DFT results

Nb2AlScTe6 (R-3m, No. 166)
functional: r2SCAN+rVV10
density: 6.07 g/cm³
energy above competing phases: 30 meV/atom
cohesive energy: 4.41 eV/atom

AuFeTe2 (I-42d, No. 122)
functional: r2SCAN+rVV10
density: 7.49 g/cm³
energy above competing phases: 118 meV/atom
cohesive energy: 3.41 eV/atom

Sn4As2Se (P4/nmm, No. 129)
functional: r2SCAN+rVV10
formation energy: -0.14 eV per atom

Cr2Mg2S5 (C2/m, No. 12)
functional: r2SCAN+rVV10
largest atomic moment: 2.78 μB
magnetisation: 0.00 T
lead of parallel spins over the best other order: -6.3 meV per magnetic atom

Co2Hf2H (Cmce, No. 64), (010) surface plane
functional: GGA-PBEsol
work function: 3.94 eV

AlNO4 (Cm, No. 8)
functional: r2SCAN+rVV10
density: 2.55 g/cm³
energy above competing phases: 67 meV/atom
cohesive energy: 4.78 eV/atom
states at Fermi level: 0.25 per eV per atom

AlCo4Fe4MnTi3Si3 (Fm-3m, No. 225)
functional: r²SCAN
net magnetic moment: 0.38 μB per atom

Zr2Mn5Sn3 (Cm)
functional: r²SCAN
formation energy: -0.12 eV per atom

AuCu2AsS4 (I-42m, No. 121), (111) surface plane
functional: r2SCAN+rVV10
surface energy: 0.43 J/m²

Zn3CuTi2 (P6_3/mmc, No. 194), (11-20) surface plane
functional: r²SCAN
surface energy: 1.83 J/m²

Zr6InCsF26 (P3m1, No. 156)
functional: r2SCAN+rVV10
bulk modulus: 45 GPa

W4Ge3 (C2/m, No. 12)
functional: r²SCAN
net magnetic moment: 0.00 μB per atom

CdMn2UO6 (R3)
functional: r2SCAN+U
formation energy: -2.45 eV per atom

Rh2CaO4 (Pnma, No. 62)
functional: r²SCAN
formation energy: -1.64 eV per atom

AlGa2Ho4Si2 (Cmcm, No. 63)
functional: r²SCAN
remark: 4f moments left out; the magnetic order is undecided
largest atomic moment: 0.08 μB
magnetisation: 0.03 T
size of the spin polarisation at Fermi level: 6 %

Rh2La3Ge4 (C2/m, No. 12), (100) surface plane
functional: r²SCAN
work function: 2.30 eV

Fe4NaN4 (I4/m, No. 87)
functional: GGA-PBEsol
volume: 9.4 Å³ per atom

Ba3Mn2As2Te2 (Pnma), (011) surface
functional: r2SCAN+rVV10
surface energy: 0.65 J/m²

NbRh2NaO6 (P6_3/m, No. 176)
functional: r²SCAN
computed band gap: 1.46 eV

ZnSrS2 (Pnma, No. 62)
functional: HSE
computed least direct gap: 3.44 eV

ZrTaV2Se6 (P21/m)
functional: r2SCAN+rVV10
formation energy: -1.10 eV per atom

RuTiSrNaO6 (F-43m, No. 216)
functional: r²SCAN
formation energy: -2.42 eV per atom

SnFe4Se3S2 (P-1, No. 2)
functional: r2SCAN+rVV10
formation energy: -0.44 eV per atom

AgSiTe2 (P2_1/c, No. 14)
functional: r2SCAN+rVV10
density: 5.28 g/cm³
energy above competing phases: 3 meV/atom
cohesive energy: 3.34 eV/atom

Nb3Li2O3 (Pmma, No. 51)
functional: r²SCAN
formation energy: -1.42 eV per atom

Sc2SiTe5 (P1, No. 1)
functional: r2SCAN+rVV10
volume: 31.0 Å³ per atom

ZnCoBaAs2 (Imma, No. 74)
functional: r²SCAN
volume: 22.2 Å³ per atom

TiTaFe4SnGe (P4/mmm)
functional: r²SCAN
net magnetic moment: 0.00 μB per atom

clinopyroxene ZnSiO3 (C2/c, No. 15)
functional: r²SCAN
bulk modulus: 87 GPa
observed: bulk modulus 75 GPa (clinopyroxene HT-C2/c)

PtIr2Zr (P4/mmm, No. 123)
functional: r²SCAN
energy given off on taking up N2: 1.51 eV per molecule
mass that the first step takes up as N2: 1.9 %

Fr3KPt2BiSb3 (Pm)
functional: r2SCAN+rVV10
formation energy: -0.53 eV per atom

Sn3Sc2N4 (R-3m, No. 166)
functional: r2SCAN+rVV10
formation energy: -0.86 eV per atom